DFT results

At the DFT-HSE06 level, CdNi4Mn7F24 (P312, #149) shows a volume per atom of 12.5 Å³/atom.